Computed values

cubic ordered LiIn0.5Al0.5 (F-43m, #216) by DFT-r2SCAN → net magnetic moment 0.00 μB/atom
rhombohedral Ag3Cd3Ga4Te10 (R32, #155) by r²SCAN+rVV10 → net magnetic moment 0.00 μB/atom
orthorhombic MnZn3 (Pnma, #62) by DFT-r2SCAN → net magnetic moment 0.00 μB/atom
Al2GeTe (P-4m2) by DFT-r2SCAN → net magnetic moment 0.00 μB/atom
rhombohedral Ga2SnSe3 (R3m, #160) by r²SCAN+rVV10 → net magnetic moment 0.00 μB/atom
BiN (R3m) by DFT-r2SCAN → net magnetic moment 0.00 μB/atom
rhombohedral Sc2SnTe3Se (R3m, #160) by DFT-r2SCAN → net magnetic moment 0.00 μB/atom
tetragonal Na2AgAlSb2 (P-4m2, #115) by DFT-PBEsol → net magnetic moment 0.00 μB/atom
SrLaY3Ge3O13 (P63) by DFT-r2SCAN → net magnetic moment 0.00 μB/atom
CaRuO3 (Pnma) by DFT-r2SCAN → net magnetic moment 0.40 μB/atom
rhombohedral LaZnGa2AlP4O (R3m, #160) by DFT-HSE06 → net magnetic moment 0.00 μB/atom
rhombohedral DyScSb2 (R-3m, #166) by DFT-r2SCAN (remark: 4f moments left out) → net magnetic moment 0.00 μB/atom
tetragonal Tl2BaSnTe4 (P-42_1c, #114) by r²SCAN+rVV10 → net magnetic moment 0.00 μB/atom
orthorhombic Zn2PN3 (Cmc2_1, #36) by DFT-HSE06 → net magnetic moment 0.00 μB/atom
Si3As4O12 (P1) by r²SCAN+rVV10 → net magnetic moment 0.00 μB/atom
tetragonal KAg2As (I4_1/amd, #141) by HSE06+D3 → net magnetic moment 0.00 μB/atom
cubic CsW2(NO2)F14 (Pa-3, #205) by r²SCAN+rVV10 → net magnetic moment 0.00 μB/atom
CdZnSiS4 (I-4) by DFT-r2SCAN → net magnetic moment 0.00 μB/atom
AgTi6Nb3O20 (C2) by DFT-HSE06 → net magnetic moment 0.00 μB/atom
AgZnGaS3 (Cm) by DFT-r2SCAN → net magnetic moment 0.00 μB/atom
TiNb2C3 (Immm) by DFT-r2SCAN → net magnetic moment 0.00 μB/atom
orthorhombic As2SeS2 (Pmn2_1, #31) by r²SCAN+rVV10 → net magnetic moment 0.00 μB/atom
Zn2In3VO9 (Cm) by DFT-HSE06 → net magnetic moment 0.00 μB/atom
M'-type YTaO4 by DFT-HSE06 → net magnetic moment 0.00 μB/atom